compound & symmetry & method & ΔH$_{f}$ [eV per atom] & experiment \\
\hline
Tb11CdAuGe11O42 & P-3m1 & r²SCAN & -2.65 & - \\
HfTiN$_{2}$ & I4$_{1}$/amd & GGA-PBEsol & -1.87 & - \\
K$_{2}$Hg & Cmcm & r²SCAN & -0.12 & - \\
WO$_{3}$ & R3c & r²SCAN & -2.30 & WO3 (P21/c): formation enthalpy -201.45 kcal/mol (298 K, yellow form) \\
RbLiMg$_{5}$Zn$_{2}$Te$_{8}$ & C2 & r²SCAN & -0.91 & - \\
delafossite CuCoO$_{2}$ & R$\bar{3}$m & r²SCAN+U+rVV10 & -1.04 & - \\
Ti$_{5}$VC$_{3}$N$_{3}$ & C2/m & r²SCAN & -1.40 & - \\
Ac$_{4}$InTe$_{3}$ & Pm$\bar{3}$m & r²SCAN+rVV10 & -1.51 & - \\
MgHfAlB$_{6}$ & P6mm & r²SCAN & -0.43 & - \\
Al$_3$Au$_2$Pr & P6/mmm, hexagonal & r²SCAN & -0.69 & - \\
TiSeS & F$\bar{4}$3m & r²SCAN+rVV10 & -1.39 & - \\
MgGa$_{2}$SiP$_{4}$ & I$\bar{4}$2m & HSE06 & -0.49 & - \\
Bi12WMo3Te2O36 & P1 & r²SCAN & -1.58 & - \\
Li2B & Cmcm & rev-vdW-DF2 & -0.07 & - \\
Ru$_{3}$In$_{2}$Sb$_{5}$ & I4/mmm & r²SCAN+rVV10 & -0.20 & - \\
Mg$_{2}$HgPo$_{3}$ & Fdd2 & r²SCAN & -0.53 & - \\